First-principles data

According to r²SCAN+rVV10, KNdTe2 (10-14) with a Zr2Si (211) overlayer has a shortest interfacial contact distance of 2.86 Å and an interface dipole potential step ΔV of 0.74 eV.

At the r²SCAN+rVV10 level, RuAs2 (101) with a Ni3P (100) overlayer shows a shortest interfacial contact distance of 2.17 Å and an interface dipole potential step ΔV of 0.22 eV.

According to r²SCAN+rVV10, La2Pd2O5 (100) with a Mo (110) overlayer has a shortest interfacial contact distance of 1.91 Å and an interface dipole potential step ΔV of 0.75 eV.

According to r²SCAN+rVV10, Pnnm Zr2Se(010) on P63/mmc MoTe2(0001) has a shortest interfacial contact distance of 2.94 Å and an interface dipole potential step ΔV of -0.35 eV.